Calculated properties

With r2SCAN+rVV10, we obtain for Fm-3m Co2MnSi(110) on F-43m ZnSe(110) (remark: this method failed a lab check: work of separation) a work of separation of 1.64 J/m². Calculations on the interface between crystalline CuW and amorphous ZrO₂, with 2 O/nm² at the interface with r2SCAN with HSE06 band edges (remark: a learned potential made the glass; doubtful) yield a hole barrier of 3.775 eV. Calculations on HfSe3 on phosphorene with r2SCAN+rVV10 with HSE06 band edges (remark: this method failed a lab check: barrier for holes) yield a hole barrier from the lower sheet into the upper of 0.324 eV. Calculations on crystalline WZr on amorphous ZrO2 with 4.5 O/nm² between them with r2SCAN meta-GGA (remark: a learned potential made the glass; this method failed its lab check) yield an effective work function of 3.932 eV. Calculations on MoSe₂(0001) covered by GaAs(110) with r2SCAN+rVV10 with HSE06 band edges yield a valence offset (film less substrate) of 0.13 eV and a conduction offset (film less substrate) of 0.03 eV. Calculations on C2/c Cu6Sn5(100) on Pm-3m KTaO3(110) with r2SCAN+rVV10 yield a shortest distance across of 1.95 Å and an interface dipole of 0.57 eV. With r2SCAN+rVV10, we obtain for ZnTe(110) on top of AlInAs₂(112) [zincblende (110)], coincidence cell 2 a work of separation of 1.23 J/m², a shortest distance across of 2.40 Å and an interface dipole of -0.01 eV. Calculations on Re(0001) on Mg2SiO4(100) (olivine structure) with r2SCAN+rVV10 yield a spacing of 2.28 Å. Calculations on TiSi(001)/Si(111) contact with Sn dopant atoms on interfacial Si sites (1.95×10¹⁴ atoms/cm²) with r2SCAN meta-GGA (remark: an idealized interface; this method failed its lab check) yield a shift of the electron barrier (doped less clean) of -0.05 eV. With r2SCAN meta-GGA, we obtain for WSi₂(110)/Si(111) contact with Se dopant atoms on interfacial Si sites (1.95×10¹⁴ atoms/cm²) (remark: a lone dopant may differ; an idealized interface; this method failed its lab check) a shift of the electron barrier (doped less clean) of -0.05 eV. With r2SCAN with HSE06 band edges, we obtain for a CaBi₂ contact to GaAs(001) (remark: this method failed its lab check) an electron barrier of 0.73 eV and a hole barrier of 0.49 eV. Calculations on Ta(110) on a tetragonal zirconia-type HfO₂(101) substrate with r2SCAN+rVV10 with HSE06 band edges yield an electron barrier of 2.00 eV. Calculations on CuGaSe₂(103) covered by Cu₂CdGeSe₄(103) with r2SCAN+rVV10 with HSE06 band edges yield a valence offset (film less substrate) of 0.05 eV and a conduction offset (film less substrate) of -0.49 eV. With r2SCAN meta-GGA, we obtain for Sc dissolved in Ni at 850 K a free energy of segregation to grain boundaries of -0.909 eV, a segregation energy at the deepest site of -1.041 eV and a volume added per dissolved atom of 7.507 Å³. Calculations on Er(0001) on top of TaSi₂(0001) with r2SCAN+rVV10 yield a work of separation of 3.55 J/m², a shortest distance across of 2.65 Å and a contact potential of -0.90 eV. With r2SCAN+rVV10 with HSE06 band edges, we obtain for the TiTc(100)/Y₂Ti₂O₇(100) interface (remark: this method failed a lab check: a barrier's change between two metals on one substrate) an electron barrier of 0.81 eV and a hole barrier of 3.69 eV.